monoclinic Sr2Sc2O2S3 (space group C2/m)
functional: HSE
computed band gap E_g: 2.99 eV